Computed values

## Al(111) (clean surface), ordered monolayer of the sulfonic acid C12H26O3S (R-SO3H → RSO3* + ½ H2, R = dodecyl), 4.15 molecules per nm², 2 per cell
rev-vdW-DF2 results
remark: not checked against measurements
Φ_bare: 4.23 eV

## bare Ta(110), ordered monolayer of the thiol C6HF5S (R-SH → RS* + ½ H2, R = pentafluorophenyl), 3.72 molecules per nm², 2 per cell
rev-vdW-DF2 results
remark: not checked against measurements
Φ_bare: 5.00 eV

## Pt(111) (clean surface), ordered monolayer of the amine C4H11N (R-NH2 → RNH2*, R = butyl), 5 molecules per nm², 1 per cell
optB88-vdW on rev-vdW-DF2 geometries results
remark: not checked against measurements; noisy by about 0.05 eV
Φ_bare: 5.99 eV

## Ir(111) (clean surface), ordered monolayer of the thiol C11H24S (R-SH → RS* + ½ H2, R = undecyl), 3.93 molecules per nm², 1 per cell
rev-vdW-DF2 results
remark: not checked against measurements
Φ_bare: 5.78 eV

## Cu(110) (clean surface), ordered monolayer of the carboxylic acid C7H6O2 (R-COOH → RCOO* + ½ H2, R = phenyl), 4.46 molecules per nm², 2 per cell
BEEF-vdW on rev-vdW-DF2 geometries results
remark: not checked against measurements
Φ_bare: 4.66 eV

## bare RuO2(110), ordered monolayer of the sulfonic acid C6H6O3S (R-SO3H → RSO3* + H*, R = phenyl, H* on a surface anion), 3.4 molecules per nm², 2 per cell
r²SCAN+rVV10 on rev-vdW-DF2 geometries results
remark: not checked against measurements; r2SCAN+rVV10's magnetism here may be an artefact
Φ_bare: 5.61 eV